Computed values

crystal	symmetry	system	theory	remark	result	observed
CaCoO	No. 131	-	GGA-PBEsol	-	density of states within about 0.4 eV of the Fermi level 0.491 states/eV per atom; spin polarisation near the Fermi level -84.11 %; largest spin moment on one atom 1.097 μB	-
AgIn$_2$Sn$_2$	No. 107	V$_{\mathrm{In}}^{×}$ (next to 4 Ag, 4 In and 4 Sn), 25-atom supercell, referenced to the pure elements	GGA-PBEsol	-	formation energy 0.33 eV	-
AuGaZr	No. 186	-	HSE06 hybrid DFT	-	density of states within about 0.2 eV of the Fermi level 0.236 states/eV per atom	-
Al$_4$Cr$_2$Zr(101) surface	No. 139	11.8 Å thick film	SevenNet-l3i5 (machine-learned potential)	-	surface energy 1.66 J/m²	-
GaIn$_5$Sb$_6$	No. 25	-	r2SCAN meta-GGA	-	lattice constant a 4.587 Å; lattice constant b 13.77 Å; lattice constant c 6.479 Å	-
AgIrMoW	No. 25	Mo$_{\mathrm{W}}^{×}$ (next to 6 Ag, 2 Ir and 4 W), 32-atom supercell, referenced to the pure elements	r2SCAN+D3(BJ)-ATM+SOC	doubtful: it includes the strain energy of another functional's geometry	formation energy -0.34 eV	-
ordered Hg$_{0.5}$Zn$_{0.5}$Se	No. 122	Ag$_{\mathrm{Zn}}$, on 1 of 8 sublattice sites	PET-MAD-S 1.6 (machine-learned potential)	-	substitution energy 1.89 eV	-
Sc10In3Sb3	P-62m	neutral Sb vacancy, 32-atom cell, from the pure elements	GGA-PBEsol	-	formation energy 4.02 eV	-
Ca$_5$Ga$_2$N$_4$	No. 64	-	r2SCAN meta-GGA	-	lattice constant a 4.837 Å; lattice constant b 11.11 Å; lattice constant c 14.26 Å; density 3.432 g/cm³; mean distance to the nearest neighbour 2.171 Å; shortest distance between two atoms 1.963 Å	Ca5Ga2N4 (phase not stated): density 3.42 g/cm³ (orthorhombic, X-ray density)
N$_5$Nb$_3$Ti$_2$(010) surface	No. 12	8.6 Å thick film	r2SCAN+SOC	-	density of states within about 0.2 eV of the Fermi level 0.385 states/eV per atom	-
chalcopyrite MgSiP2	I-42d	Ta substituting for Mg, 1 in 10	HSE06 hybrid DFT	doubtful: it includes the strain energy of another functional's geometry	substitution energy 3.09 eV	-
CdSnO$_3$ (cadmium metastannate)	No. 161	(11$\bar{2}$0) facet, 5.5 Å thick film	r2SCAN meta-GGA	-	electron affinity 5.09 eV	-